formula & space group & system & method & remark & result \\
\hline
trigonal CoO₈Re₂ & P-3m1, #164 & - & rev-vdW-DF2 & - & average volume per atom 15.5 Å³ per atom \\
orthorhombic Ge₄Ir₃La₂Zn & C222, #21 & Vac_Ir (q = 0) (5-fold site), pure-element reservoirs, 30-atom supercell & hybrid DFT (HSE06) & doubtful: it includes the strain energy of another functional's geometry & E_f 1.60 eV \\